Simulation summary

DFT-PBEsol run on Sc2PSbO8 in Cmmm finished: volume per atom = 11 A^3/atom